## wurtzite AlN [P63mc], C on N's site next to Ge on Al's site, charge -1, spin 1/2, about Cs symmetry, nucleus: Al with 4 N at 1.85 to 1.91 Å, 3.16 Å from the atom with the most spin, mean of 2 alike
hybrid DFT (HSE06) results
remark: this charge is never the stable one; rough, as it's sensitive to the k-mesh; the isotropic part lacks core polarization
²⁷Al Fermi contact coupling A_iso: 10.1 MHz
axial part b of the aluminum-27 hyperfine interaction (A∥ = A_iso + 2b): 1.18 MHz